Simulation summary

Q: What does rev-vdW-DF2 give for SiHOC(CH3)(CHC(CH3)(O)) adsorbed on Ni/Si-terminated NiSi(111)?
A: The nearest-neighbour O_ads–Si_surf distance is 1.69 Å, the nearest-neighbour C_ads–Si_surf distance is 2.04 Å, the shortest adsorbate-surface Si-Si bond length is 2.39 Å, the longest C-C bond length in the adsorbate is 1.54 Å, the max. C-O bond length (adsorbate) is 1.45 Å and the d_O–Si of the adsorbed species is 1.66 Å.

Task: estimate the rev-vdW-DF2 result for OH adsorbed on Mo/Si-terminated tetragonal MoSi2(110).
Answer: nearest-neighbour O_ads–Si_surf distance 1.79 Å, nearest-neighbour O_ads–Mo_surf distance 2.34 Å and d_O–H of the adsorbed species 0.98 Å

Task: estimate the r²SCAN+rVV10 result for tBuCOOH adsorbed on dried amorphous SiO2, with strained, exposed Si and 1.4 free OH per nm² (coverage 0.69 per nm², intact) (remark: one small patch, and a learned potential made the glass; the surface is metastable, as it has a lower form; at best metastable, as a reacted form is lower in r2SCAN+rVV10).
Answer: shortest interfacial O-Si bond, adsorbate O to substrate Si 1.78 Å, closest H···O hydrogen-bonding contact from adsorbate O-H to the acceptor O 1.39 Å, largest Δr(O–H) upon adsorption 0.104 Å, largest Δr(C–O) upon adsorption -0.072 Å and maximum change in C–C bond length upon adsorption 0.023 Å